Q: What does DD-PBE0 on HSE06 geometries give for a boron atom occupying an aluminum lattice site paired with a scandium atom occupying an aluminum lattice site (B_Al–Sc_Al) in aluminium nitride (AlN) (charge -1, spin 1/2, about C1 symmetry, nucleus: Al with 4 N at 1.82 to 1.90 Å, 3.25 Å from the atom with the most spin)?
A: The quadrupole coupling eQVzz/h of ²⁷Al is -4.54 MHz and the net spin on the atom (in its Voronoi cell) is 0.012 electrons.